DFT results

Formula & Symmetry & Case & Method & Result & experiment \\
\hline
GaSn$_{2}$Sb & I$\bar{4}$2d & - & r²SCAN+rVV10 & formation enthalpy -0.02 eV/atom & - \\
Au$_{2}$TeS$_{2}$ & C2/m & - & r²SCAN+rVV10, from the optical spectrum & plasma frequency ω$_{p}$ of the free electrons 4.80 eV & - \\
Sr2AuGe3 & Fmmm & - & r2SCAN & net spin moment 0.00 Bohr magnetons per atom & - \\
BaCaSi & Pnma & - & Boltzmann equation in the hybrid HSE06 & κ$_{C}$/(κ$_{P}$ + κ$_{C}$) at 300 K (phonon BTE, HSE06) 5.85 %; lattice thermal conductivity anisotropy ratio κ$_{max}$/κ$_{min}$ at 300 K (BTE, HSE06) 1.25; min. principal κ$_{L}$ (300 K, BTE, HSE06) 1.79 W/m-K; HSE06 average phonon linewidth-to-frequency ratio at 300 K 2.0 %; average κ$_{L}$ at 300 K (HSE06, BTE) 1.98 W/m-K & - \\
θ-dinickel silicide (10$\bar{1}$2) surface & - & no spin & r2SCAN & surface energy per unit area 1.96 J/m² & - \\
TiICl$_{2}$ & P$\bar{1}$ & - & r²SCAN+U+rVV10 & volume per atom 29.4 Å3/atom & - \\
γ-TiAl & P4/mmm & - & r2SCAN & volume per atom 16.1 Å3/atom & - \\
Sc$_{5}$SbS$_{4}$ (001) surface & Immm & - & r2SCAN & work function Φ 4.13 eV & - \\
zirconium pentatelluride (ZrTe$_{5}$) & Cmcm & - & HSE06 & calculated E$_{g}$ 0.00 eV & band gap 0.01 eV (single crystal, approximate, chemical vapour transport grown, resistivity peak at 145 K) \\
Mg3WN4 & Pmn21 & - & r2SCAN & highest principal lattice thermal conductivity (LTC) at 300 K from an r2SCAN phonon BTE calculation 40.54 W/m-K & - \\
Zr$_{4}$AsTe$_{5}$ (100) surface & C2/m & - & r2SCAN & surface energy per unit area 0.26 J/m² & - \\
Ba$_{2}$Ta$_{3}$O$_{9}$ & P$\bar{3}$m1 & - & r2SCAN & calculated E$_{g}$ 0.00 eV & - \\